[hybrid DFT (HSE06)] 3C-silicon carbide (F4̄3m, No. 216), substitutional beryllium impurity at the silicon site (Be_Si), spin magnetic moments of 2 and 1 μB in charge states 0 and -1, respectively (remark: the spin is unsure; such values missed their lab check): effective harmonic phonon energy of the q = 0 potential energy curve in the 0/-1 configuration coordinate diagram = 48 meV, Franck–Condon energy EFC in final charge state -1, from the ground-state geometry of initial charge state 0 = 0.48 eV, dimensionless Huang–Rhys coupling constant S for the defect relaxing in charge state -1 from its charge 0 geometry = 6.1, effective harmonic phonon energy of the q = -1 potential energy curve in the 0/-1 configuration coordinate diagram = 75 meV
[r2SCAN with semicore states] amorphous phase of In-Ga-Zn-O with 2:1:2 cation stoichiometry, Zn atom (bonded to 4 O at 1.91 to 2.06 Å), quenched, defect-free, sample ID 7 (remark: such values missed their lab check; a learned potential made the glass): ⁶⁷Zn C_Q = 16.9 MHz
[LAK on r2SCAN geometries] low-density a-InGaZnO₄ model with ρ = 5.53 g·cm⁻³, O atom (bonded to 1 In, 1 Ga and 1 Zn; 3.23 Å from the defect) at two interstitial H from a split H2 (charge 0; as one H on metal and a hydroxyl; the metals nearest to either H are Zn at 1.6 Å, Ga at 2.4 Å, Zn at 2.5 Å, Ga at 2.6 Å and Zn at 2.7 Å) (remark: such values missed their lab check; a learned potential made the glass): ¹⁷O C_Q = 5.49 MHz
[a mean-field microkinetic model on RPBE//rev-vdW-DF2 (worse than guessing on published processes)] thermal ALD of CoSi₂ on Co/Si-terminated CoSi₂(110) using Co(acac)2 followed by Si₂H₆, doses: 10 Pa for 2 s then 100 Pa for 10 s, with 5 s purges, acac: acetylacetonate (remark: this model missed its lab check; the model has no sink for the precursor's carbon, so any that stays limits growth; no growth of CoSi2; that may be false, as this functional puts deposition too far uphill): net Co deposition per ALD cycle at 200 °C = 0.00 atoms/nm², net Si deposition per ALD cycle at 200 °C = 0.00 atoms/nm², net Co deposition per ALD cycle at 300 °C = 0.00 atoms/nm², net Si deposition per ALD cycle at 300 °C = 0.00 atoms/nm², net Co deposition per ALD cycle at 400 °C = 0.00 atoms/nm², net Si deposition per ALD cycle at 400 °C = 0.00 atoms/nm²
[transition-state theory on r2SCAN+rVV10] a single Mg adatom at a B step (with a triangular microfacet) of Ir(111) (remark: this method missed its lab check on barriers; the program warned about an electronic state; only a scale, as the barrier is under 3 kT): terrace diffusion hop rate per path at 400 °C = 2.7e+11 s⁻¹
[HISS] O vacancy near the interfaces of HfO₂ over SiO₂ on Si(110), 1.2 Å deep in a-SiO₂ from interface 1 with the top (110) surface of Si, 2-fold Si-coordinated site (remark: one site in one model; one charge is only metastable; the defect moves or rebonds away from this site; the same calculation in HSE06 missed its lab check): energy of the +2/0 charge transition level above the valence-band maximum of silicon = -0.28 eV, energy of the 0/-1 charge transition level above the valence-band maximum of silicon = 1.91 eV
[hybrid DFT (HSE06)] Ga DB (N_3 back-bonds) with added H, Si₃N₄ on polar GaN, near-interface, depth 0.6 Å in the GaN, Ga-polar (0001) face against Si₃N₄, interface 1 (remark: one site in one model; a lower structure may be missing; a form with H as a separate proton is probably lower; not checked against measurements): binding energy of H relative to an interstitial H 4.9 Å into the GaN, EF at the VBM of GaN (positive = bound) = -2.88 eV
[r2SCAN+rVV10 on rev-vdW-DF2 geometries] clean Pd(111), ordered monolayer of the thiol C8H18S (R-SH → RS* + ½ H2, R = octyl), 1-molecule cell, 3.81 molecules/nm² (remark: not checked against measurements; r2SCAN+rVV10's magnetism here may be an artefact): ΔE_rxn per molecule (vs uncoated surface + gas, negative if favourable) = -2.46 eV, work function Φ of the uncoated substrate = 5.35 eV